First-principles data

## rhombohedral Al6TeO12 (#148)
HSE results
calculated bandgap: 5.52 eV